DFT results

Formula & Case & Method & Remark & Harmonic ν$_{max}$ of H [cm-1] & Bader atomic charge of H [e] \\
\hline
an O vacancy holding one H in amorphous InGaZnO4 (cooled at 270 K/ps) & charge +1, with H bonded to Ga at 1.61 Å, Ga at 1.75 Å, and 2.67 Å from the nearest O & r²SCAN & a learned potential made the glass; this method's wavenumbers just missed their lab check & 1818 & -0.44 \\